Formula  Symmetry  Case  Functional  Remark  Result
MoSnTe₄  No. 36  -  mBEEF  -  total magnetic moment per atom 0.2 μ_B/atom
MoAsP  No. 29  +1% biaxial strain in the (001) plane  r²SCAN  -  a-axis length 11.58 Å; lattice constant b 6.545 Å; unit cell dimension c 5.110 Å; ρ_calc 6.925 g/cm³; ⟨dNN⟩ 2.352 Å; distance from phosphorus to the closest atom in its first coordination shell 2.194 Å
ordered Sn₀.₂₅Si₀.₇₅O₂  No. 71  -  LAK  -  atomic volume 9 Å^3/atom
BaCaPH  No. 186  -  r²SCAN  -  a-axis length 4.789 Å; ρ_calc 3.235 g/cm³; ⟨dNN⟩ 2.560 Å
Sc₅MnPd₄  No. 123  spins ferromagnetic  GGA-PBEsol  -  density of states within about 0.4 eV of the Fermi energy 0.807 states/eV per atom; spin polarization near EF -26.14 %
C₃₂H₃₄N₂O₂S₂  No. 2  -  rVV10  doubtful: the cell isn't fully relaxed; without LO-TO splitting  highest Γ-point phonon frequency 3133 cm⁻¹
RuPt₆Ni  No. 123  -  r²SCAN  -  polycrystalline transverse sound velocity 2.182 km s⁻¹; Debye temperature from elastic constants 297.3 K
ScTaZn₄  No. 186  -  LDA  -  density of states within about 0.4 eV of the Fermi energy 0.979 states/eV per atom